With LAK ΔSCF on r2SCAN geometries, we obtain for the nearest metal to an H on metal at an O vacancy holding one H (charge -1; with two electrons trapped on metals) in amorphous InGaZnO4 (cooled at 3 K/ps) (remark: not checked against measurements; a learned potential made the glass; without the cell's charged background, about 0.2 eV higher per unit of positive charge; most sites may ionize in a larger cell; some sites include a lasting rearrangement of the glass; most sites are probably less stable than at charge +1) a mean Ga 2p core-level binding-energy shift over 6 Ga sites (relative to the Ga mean in the defect-free film) of -0.17 eV, a Ga 2p binding energy minus its mean value in the defect-free film (minimum over 6 Ga sites) of -0.64 eV and a Ga 2p binding energy minus its mean over Ga atoms in the defect-free film, highest of 6 sites where the atom in question is Ga of 0.14 eV.

Calculations on interstitial O in zinc-blende AlP [F-43m] (neutral, 1e20 defects/cm³) with r2SCAN + T-matrix and Boltzmann transport (remark: this method missed its lab check; may not be converged in the phonon mesh; rough, as an atom is too loosely held to be harmonic; its structure depends on the supercell's size) yield a phonon thermal conductivity at 300 K including only the defect's force-constant perturbation and not its mass of 56.6 W m-1 K-1.

With HSE06 on r2SCAN geometries, we obtain for Ge-doped GaN (P63mc, 6.25% of Ga sites substituted, 2.7×10²¹ cm⁻³) (without spin-orbit coupling, periodic arrangement of neutral dopant atoms, undoped bulk r2SCAN cell dimensions) (remark: this method missed its lab check) a theoretical doping-induced band gap change between the host-like band edges of -0.394 eV.

Calculations on a Pca2_1 HfO₂ (111) slab in vacuum (5 cation layers) (c-axis polarization, substitution of 2 F for one O on both sides of the slab (1 per side, cell area 45 Å²)) with r2SCAN+rVV10 (remark: the same calculation in HSE06 missed its lab check; the k-mesh can miss a band edge) yield an E_vac − E_VBM(bulk) at the positive polar surface of 6.81 eV and an ionisation energy from the bulk band edge (polarisation's negative face) of 9.14 eV.

Calculations on adsorbed H₂ on Mo(110) with preadsorbed C₆H₆ at 1.1 per nm² (1.75 nm² surface supercell) with rev-vdW-DF2 (remark: this method missed its lab check on clean surfaces) yield an adsorption energy, with more negative values meaning stronger binding of -0.40 eV.

Calculations on the formation of Ru* and PF₃* from Ru(PF₃)* on Ru(0001) precovered with 5.9 × 10¹⁴ P atoms/cm² (1.02 nm² surface supercell) with harmonic transition-state theory on optB88-vdW//rev-vdW-DF2 (remark: the same calculation in rev-vdW-DF2 missed its lab check on clean surfaces' barriers; the surface itself rearranges; the barrier may be too low, as DFT didn't follow the whole path) yield a log10 of the forward rate constant in s⁻¹ at 200 °C of -0.4, a log10 of the forward rate constant in s⁻¹ at 300 °C of 2.1 and a log10 of the forward rate constant in s⁻¹ at 400 °C of 3.9.

Calculations on an antiparallel bilayer of MoSe2 on WSe2 in AbA BaB stacking (sites lettered from the bottom, anions in capitals, strained to a common lattice, doped by two symmetric gates, carriers at 300 K, atoms held fixed) with DFT-LDA (remark: not checked against measurements) yield a carrier density in layer 1 from the bottom normalized to the total of 0.3×10¹³ electrons/cm² of 0.32, a carrier density in layer 2 from the bottom normalized to the total of 0.3×10¹³ electrons/cm² of 0.68, a carrier density in layer 1 from the bottom normalized to the total of 1×10¹³ electrons/cm² of 0.33, a carrier density in layer 2 from the bottom normalized to the total of 1×10¹³ electrons/cm² of 0.67, a carrier density in layer 1 from the bottom normalized to the total of 3×10¹³ electrons/cm² of 0.35 and a carrier density in layer 2 from the bottom normalized to the total of 3×10¹³ electrons/cm² of 0.65.

With RPBE + defect scattering theory, we obtain for an aluminum dopant on a silicon site in orthorhombic TiSi [Pnma] (remark: not checked against measurements; only the initial slope, as a whole at.% may add far less) a direction-averaged residual resistivity per atomic percent in the dilute limit of 5.34 μΩ cm per at.%.

Calculations on an ordered monolayer of the thiol C2H6S (R-SH → RS* + ½ H2, R = ethyl) on bare W(110) with rev-vdW-DF2 (remark: not checked against measurements; a small difference, which magnifies errors) yield a differential reaction energy per molecule from 3.54 to 4.04 molecules/nm² (negative = favorable) of -2.1 eV and a differential reaction energy per molecule from 4.04 to 4.72 molecules/nm² (negative = favorable) of -2.5 eV.

With r2SCAN+rVV10, we obtain for Ni_5 on TiN(111) whose next N layer is fully replaced by NH (lowest-energy geometry found, no chemical reaction with the support) (remark: this method missed its lab check; a larger cell may hold a lower, longer shape; rests on an intact structure that is metastable against reacting with the surface; an idealized termination) a per-atom dissociation energy of the supported cluster into isolated adatoms of 0.03 eV, a detachment energy of one atom to an isolated adatom of -0.87 eV, a ΔE per atom relative to bulk metal of 1.85 eV, a binding energy per atom relative to free atoms (positive = bound) of 3.00 eV and a binding energy relative to separate adsorbed clusters of 3 and 2 atoms (positive if bound) of -0.21 eV.

With transition-state theory on rev-vdW-DF2//r2SCAN+rVV10, we obtain for HfCl4 adsorbed on a full inhibitor layer of (dimethylamino)trimethylsilane (bound by SiMe3(NMe2) → SiC4H12N* + CH3*; 0.9 per nm²) on pristine amorphous Al₂O₃ (1.11 nm² surface unit cell) (remark: not checked against measurements; one patch of a glass that a learned potential made; with estimated vibrations) an Arrhenius parameter E_a of molecular desorption at 250 °C of 2.03 eV, a log10 of the molecular desorption rate constant in s⁻¹ at 150 °C of -5.6, a log10 of the molecular desorption rate constant in s⁻¹ at 250 °C of -0.9 and a log10 of the molecular desorption rate constant in s⁻¹ at 350 °C of 2.2.

Calculations on gaseous MoS2 (name: molybdenum disulfide) with ωB97M-V//ωB97X-D3(BJ) (remark: not checked against measurements) yield an AIE of 8.11 eV, an electron affinity (vertical) of 2.30 eV, an adiabatic electron affinity of 2.68 eV and an anion VDE of 3.04 eV.

With RPBE + harmonic transition-state theory on rescaled r2SCAN geometries and vibrations, we obtain for C migration by the interstitial mechanism in TiAl3 [I4/mmm] (in the fastest direction, nearly isotropic, under 1 bar each of CH4 and H2, as if the solution stayed dilute and no compound formed) (remark: not checked against measurements) a log10 permeability in atoms/(m·s) at 100 °C of -19.1 and a log10 permeability in atoms/(m·s) at 400 °C of 2.1.

Calculations on SiCl₂ on Ni-terminated δ-Ni₂Si(100), axes b < a < c with rev-vdW-DF2 (remark: this method missed its lab check) yield an adsorption energy, with more negative values meaning stronger binding of -2.70 eV and a formation energy referenced to gas-phase HCl, SiH₄ and H₂ of -2.90 eV.

With HSE06 on r2SCAN+rVV10 geometries, we obtain for monolayer α-In₂Se₃ (under +1% biaxial strain, relaxed from a polar initial structure, fourfold-coordinated metal at the bottom and sixfold-coordinated metal on top) (remark: not checked against measurements) a valence band maximum at 0.33 of the way from Γ to M relative to the upper vacuum level of -7.013 eV and an E_CBM(Γ) − E_vac (top side) of -5.495 eV.

With a collision-limit estimate on PBE0-D3(BJ) with Lindemann falloff, we obtain for the gas-phase reaction AlH2(hfac) → AlH2 + hfac (hfac: hexafluoroacetylacetonate) (remark: not checked against measurements) a log₁₀ k_ub (s⁻¹), upper bound at T = 300 °C and p(N₂) = 100 Pa of -30.8.

With r²SCAN, we obtain for a cobalt dopant on a gallium site in monoclinic GaAl₇N₈ [Cm] (chemically ordered alloy) a number of unpaired electrons (q = +2) of 0.0, a number of unpaired electrons (q = 0) of 4, a number of unpaired electrons (q = -1) of 3, a local magnetic moment on the Co atom in charge state 0, within its PAW sphere of 2.85 Bohr magnetons and a local magnetic moment on the Co atom in charge state -1, within its PAW sphere of 2.48 Bohr magnetons.

With r2SCAN+rVV10, we obtain for the reaction Ga(CH3)3(g) → Ga(CH3)2* + CH3* (dissociative adsorption; Ga(CH3)2 goes to the Si rest atom and CH3 to the Si adatom) at an adatom and the nearest rest atom (bare Si and bare Si) on clean Si(111)-2×2 with adatoms (1.54 nm² surface cell) (remark: this method missed its lab check on barriers) an activation energy from the adsorbed state of 0.18 eV, a ΔE‡ relative to separated reactants of -0.89 eV and a backward energy barrier of 1.69 eV.

Calculations on the gas-phase reaction Li(dmap) → Li + dmap (dmap: 1-dimethylamino-2-propoxo) with PBE0-D3(BJ) yield a Li-O bond distance to the departing ligand in the reactant complex of 1.695 Å, a Li-N bond distance to the departing ligand in the reactant complex of 2.028 Å, a total bond order to the leaving ligand (Wiberg-Mayer analysis) of 0.29, a Σq_Bader over the atoms of the leaving ligand, reactant state of -0.90 e and a D_e to unrelaxed fragments of 427 kJ mol⁻¹.

Calculations on a vacant nitrogen site adjacent to a lithium dopant on a gallium site in GaN (spin magnetic moments of 1 and 0 μB in charge states 0 and -1, respectively, metastable in charge state -1) with HSE (remark: one charge is never the lowest (negative U)) yield a mass-weighted displacement ΔQ between charge states 0 and -1 of 3.71 amu^½ Å and a maximum atomic displacement between charge states 0 and -1 of 0.27 Å.

With HSE, we obtain for wurtzite GaN with 33.3% Sc on the cation sublattice, the Sc atoms filling neighboring basal planes in turn (variable-cell relaxation to zero stress, Ga₃₂Sc₁₆N₄₈ supercell) (remark: not checked against measurements) a static dielectric constant perpendicular to c at fixed strain of 10.54 and a κ_33 (static, fixed strain) of 11.48.

Calculations on the reaction Nb(Cp)* → Nb(cyclo[CCHCHCHCH])* + H* on Si-terminated NbSi2(10-12) with optB88-vdW//rev-vdW-DF2 (remark: the same calculation in rev-vdW-DF2 missed its lab check; the barrier may be too low, as DFT didn't follow the whole path) yield a forward barrier E_a,fwd, referenced to the adsorbed reactant of 1.66 eV.

With transition-state theory on r2SCAN+rVV10 (no better than guessing on published processes), we obtain for the initial uptake of tricarbonyl(cycloheptatriene)molybdenum after the inhibitor acetylacetone (enol) (100 Pa; a full layer wherever it stays) on clean Mo(110) vs. a-Si₃N₄ bearing 4.3 NH₂/nm² and 4.3 NH/nm² (gas-phase precursor at a pressure of 10 Pa) (remark: this method missed its lab check on sticking probabilities; first steps on ideal surfaces, not a film's selectivity; one patch of a glass that a learned potential made; the slab has a lower form; this approach missed its lab check on selectivity; uptake on Mo(110) may be too high) a log10 of the Mo(110)/Si₃N₄ uptake rate ratio at 150 °C of -13.3, a log10 of the Mo(110)/Si₃N₄ uptake rate ratio at 250 °C of -11.3 and a log10 of the Mo(110)/Si₃N₄ uptake rate ratio at 350 °C of -9.9.

With r2SCAN-D4//rev-vdW-DF2, we obtain for solid Co(C8H17N4)2 (C8H17N4 has SMILES CN(C)N=CC=N[N-]C(C)(C)C) (P1̄ molecular crystal with 2 formula units in the primitive unit cell) (remark: the same calculation in rev-vdW-DF2 missed its lab check on differences between like compounds) an electronic energy change on sublimation (no vibrational terms) of 123.9 kJ mol⁻¹, an approximate solid-to-gas enthalpy change at 298 K (static energy change − 2RT) of 118.9 kJ mol⁻¹ and a D4 London dispersion contribution to the sublimation energy (no vibrations) of 82.0 kJ mol⁻¹.